Simulation summary

| compound | space group | theory | remark | magnetic moment [μB per atom] |
|---|---|---|---|---|
| LiSn | I41/a | DFT-r2SCAN | - | 0.00 |
| Rb2ZnCrF6 | P4/mmm | r²SCAN+U | - | 0.00 |
| Ti4GaC3 | P63/mmc | DFT-r2SCAN | - | 0.00 |
| Na5LiO3 | C2/m | DFT-PBE | - | 0.00 |
| NaPrTiO4 | Pmc21 | DFT-r2SCAN | 4f moments left out | 0.00 |
| K2SnSe3 | P-1 | DFT-r2SCAN | - | 0.00 |
| HgTa2O6 | R32 | DFT-r2SCAN | - | 0.00 |
| MnSO4 | Pmn21 | r²SCAN+U | - | 0.00 |
| KBa2GdTe4 | I-4m2 | r²SCAN+rVV10 | - | 0.00 |
| LaRhPd2 | P4/mmm | DFT-PBE | - | 0.00 |
| Rh3Pt | I4/mmm | DFT-r2SCAN | - | 0.00 |
| GdPtAs | P63mc | DFT-r2SCAN | - | 2.36 |
| Mg3Au | Pm-3m | DFT-r2SCAN | - | 0.00 |
| Y2Mn3O6 | C2/m | r²SCAN+U | the magnetic order is undecided | 0.00 |
| K4SnO4 | P-1 | DFT-PBE | - | 0.00 |
| K2NbSbO6 | Fm-3m | DFT-PBE | - | 0.00 |
| Ir3SBr7 | P3m1 | vdW-DF3-opt2 | - | 0.00 |
| Ce2Ir5B2 | R-3m | DFT-PBE | - | 0.00 |
| Mn2BrCl3 | P-3m1 | DFT-PBE | - | 0.83 |
| CuNiS4 | P2/m | DFT-PBE | - | 0.00 |
| Zr2ReCo3 | C2/m | DFT-r2SCAN | - | 0.25 |
| CrS | P42/mmc | DFT-r2SCAN | - | 0.00 |
| K2Be2MnTe4 | I222 | DFT-r2SCAN | - | 0.00 |
| K2AgCoF6 | P21/c | r²SCAN+rVV10 | - | 0.00 |